- [In(SO4)2(H2O)4]⁻ anion in water, octahedral, singlet, ligand bound by 2 sulfuryl O; ligand, in any protonation state: sulfate: B3LYP-D4/C-PCM with 12 explicit outer waters mean bond length from In to the ligand's sulfuryl O 2.163 Å, ⟨r(In–OH2)⟩ 2.207 angstrom, number of hydrogen bonds donated to outer-sphere water molecules 4, number of hydrogen bonds donated to the solute by outer-shell water molecules 9